- TiS2 [P-3m1], sheet, 1 layer: PBE+D3(BJ) mean NN distance 2.417 Å, separation of the outermost nuclei along the surface normal 2.869 Å, a-axis lattice constant 3.370 Å
- Cu3BrI2 [Imm2], (100) surface, 8.5 Å film: PW91 electron affinity (EA) 2.86 eV